formula & space group & method & result \\
\hline
monoclinic V3Ni4As4 & Pm & r²SCAN & electrons per atom (filled shells, As 4p) 3.9; band centre from the Fermi level (filled shells, As 4p) -4.72 eV \\
monoclinic Ce2SbS5Br & P21/c & r²SCAN & electrons per atom (filled shells, S 3p) 4.5; band centre from the valence band top (filled shells, S 3p) -3.34 eV; electrons per atom (filled shells, Br 4p) 5.4; band centre from the valence band top (filled shells, Br 4p) -3.31 eV \\
hexagonal CePdP & P63/mmc & r²SCAN & electrons per atom (filled shells, P 3p) 3.8; band centre from the Fermi level (filled shells, P 3p) -3.53 eV \\
triclinic RbTlZn2Cl8 & P-1 & r2SCAN+rVV10 & electrons per atom (filled shells, Rb 4p) 6.0; band centre from the valence band top (filled shells, Rb 4p) -8.66 eV; electrons per atom (filled shells, Tl 6s) 1.1; band centre from the valence band top (filled shells, Tl 6s) -5.80 eV; electrons per atom (filled shells, Tl 6p) 1.3; electrons per atom (filled shells, Zn 3d) 10 \\
Y6PtTe2 & P-62m & r2SCAN+rVV10 & electrons per atom (filled shells, Y 4d) 2.2; band centre from the Fermi level (filled shells, Y 4d) -1.80 eV; electrons per atom (filled shells, Pt 5d) 8.9; band centre from the Fermi level (filled shells, Pt 5d) -3.77 eV; electrons per atom (filled shells, Te 5s) 1.6; band centre from the Fermi level (filled shells, Te 5s) -12.57 eV \\
AgCd3Br8 & C2/m & r2SCAN+rVV10 & electrons per atom (filled shells, Ag 4d) 9.6; band centre from the Fermi level (filled shells, Ag 4d) -3.34 eV; electrons per atom (filled shells, Cd 4d) 10; band centre from the Fermi level (filled shells, Cd 4d) -7.59 eV; electrons per atom (filled shells, Br 4p) 5.5; band centre from the Fermi level (filled shells, Br 4p) -2.07 eV \\
tetragonal Ba2Au4Zn3Al & P-4m2 & r²SCAN & electrons per atom (filled shells, Ba 5p) 6.0; band centre from the Fermi level (filled shells, Ba 5p) -13.70 eV; electrons per atom (filled shells, Au 5d) 9.8; band centre from the Fermi level (filled shells, Au 5d) -4.81 eV; electrons per atom (filled shells, Zn 3d) 10; band centre from the Fermi level (filled shells, Zn 3d) -7.51 eV \\
TlTa(PO4)2 & C2/m & r²SCAN & electrons per atom (filled shells, P 3p) 1.1; band centre from the valence band top (filled shells, P 3p) -5.28 eV; electrons per atom (filled shells, O 2p) 5.0; band centre from the valence band top (filled shells, O 2p) -3.10 eV \\